Computed values

beta-gallium oxide in No. 12, substitutional Cr impurity at the Ga site, charge +2, spin 1/2, on the Ga site with 4 O at a mean 1.84 Å, about Cs symmetry, nucleus: Cr with 4 O at 1.67 to 1.71 Å, part of the defect and with the most spin by PBEsol on HSE06 geometries (remark: not checked against measurements) => eQV_zz/h at the ⁵³Cr nucleus 11.8 MHz
silicon-I, Cr interstitial neighboring B at a substitutional site, charge +1, spin 2, about Cs symmetry, nucleus: Cr with 1 B at 2.23 Å and 9 Si at 2.47 to 2.82 Å, part of the defect and with the most spin by hybrid DFT (HSE06) (remark: not checked against measurements) => eQV_zz/h at the ⁵³Cr nucleus -24.1 MHz, η_EFG 0.20